Simulation summary

With r²SCAN+rVV10, we obtain for MoTaTe4 (P-6m2) (remark: doubtful: it includes the strain energy of another functional's geometry) a ΔE_f of -0.33 eV per atom.
Calculations on W2Nb3Si3 (P63/mcm) with PBE yield a ΔE_f of -0.43 eV per atom.
With r2SCAN, we obtain for Nb2LaKO6 (P4/mmm) a ΔE_f of -2.99 eV per atom.
With PBE, we obtain for HgInO (Cmme) a ΔE_f of -0.12 eV per atom.